Formula; Case; Theory; Remark; Result
Hf(OH)₃-NHHf(OH)₃ + H₂O₂ reaction (aq, Hf–N cleavage, O–O retained, cluster model of oxidized Hf nitride surface); 1 M etchant, 3 more waters treated explicitly, bond from the metal to the incoming group forms first; LC-ωPBE-D3(BJ)/SMD//B3LYP-D4; "this method missed its lab check; no saddle was found, so a constrained structure stands in for it; includes the metal's uptake of water; the metal may hold too few waters; forms with a further bridge, which can be much lower, were left out"; Gibbs energy of the third transition state relative to the separated reactants (Hf-N breaks, 25 °C) -106.8 kJ/mol
the aqueous cleavage of the Si-O bond of SiF3-OSi(OH)2F (a cluster model of SiO2) by water; 3 further explicit waters, in pure water, associative path; PBE0-D3(BJ)/SMD//B3LYP-D4; "this method missed its lab check; in ωB97M-V/SMD it lies below a neighboring minimum, so is no barrier from that side"; Gibbs energy of the third transition state relative to the separated reactants (H transfer, 25 °C) 18.2 kJ/mol
hydrolytic scission of the Si–Si bond of the silicon model cluster SiH₂(SiH₃)-SiH₃ in water with assistance from ethylenediamine (EDA); with 3 extra explicit water molecules and 1 M etchant, via an associative route; r²SCAN-D4/SMD//B3LYP-D4; "this method missed its lab check; in ωB97M-V/SMD it lies below a neighboring minimum, so is no barrier from that side"; Gibbs energy of the third transition state relative to the separated reactants (H transfer, 25 °C) 53.6 kJ/mol
the aqueous oxidation of the Ge-Si bond of GeH2(SiH3)-SiH3 (a cluster model of SiGe) by H2O2 with F⁻; 3 further explicit waters, etchant at 1 mol/L, its parts already together, multistep oxidation; ωB97M-V/SMD//B3LYP-D4; "this method missed its lab check; no saddle was found, so a constrained structure stands in for it"; Gibbs energy of the third transition state relative to the separated reactants (Si-O forms, 25 °C) 53.8 kJ/mol
aqueous cleavage of the Si-O bond of Si(OSiH3)F2-OSiH3 (a cluster model of SiO2) by water (helped by NH4⁺); with 3 extra explicit water molecules and 1 M etchant, via an associative route; PBE0-D3(BJ)/SMD//B3LYP-D4; "this method missed its lab check; in ωB97M-V/SMD it lies below a neighboring minimum, so is no barrier from that side"; Gibbs energy of the third transition state relative to the separated reactants (H transfer, 25 °C) 50.1 kJ/mol
the aqueous cleavage of the Si-Si bond of SiH3-SiH3 (a cluster model of silicon) by HF2⁻; 3 further explicit waters, etchant at 1 mol/L, associative path; LC-ωPBE-D3(BJ)/SMD//B3LYP-D4; "this method missed its lab check; in ωB97M-V/SMD it lies below a neighboring minimum, so is no barrier from that side"; "Gibbs energy of the third transition state relative to the separated reactants (Si-F forms and H transfer, 25 °C) 110.4 kJ/mol; Gibbs energy of the fourth transition state relative to the separated reactants (2 H transfers, 25 °C) 100.8 kJ/mol"
the aqueous cleavage of the Si-Si bond of SiH2(OH)-SiH2PH2 (a cluster model of phosphorus-doped silicon) by HF2⁻; 3 further explicit waters, etchant at 1 mol/L, associative path; PBE0-D3(BJ)/SMD//B3LYP-D4; "this method missed its lab check; in ωB97M-V/SMD it lies below a neighboring minimum, so is no barrier from that side"; Gibbs energy of the third transition state relative to the separated reactants (3 H transfers, 25 °C) 47.7 kJ/mol